Simulation summary

According to derived from AMSET without the carriers' screening of phonons (r2SCAN's bands fitted to HSE06's, with spin-orbit coupling), and from the phonons' Boltzmann equation (r2SCAN+rVV10), BiInTe in Pnma, orthorhombic has a peak p-type ZT at 300 K with the calculated lattice thermal conductivity of 0.1119.

At the derived from AMSET without the carriers' screening of phonons (r2SCAN's bands fitted to HSE06's, with spin-orbit coupling), and from the phonons' Boltzmann equation (r2SCAN+rVV10) level, Bi<sub>2</sub>OSe<sub>2</sub> in P4/nmm, tetragonal shows a peak p-type ZT at 300 K with the calculated lattice thermal conductivity of 0.207.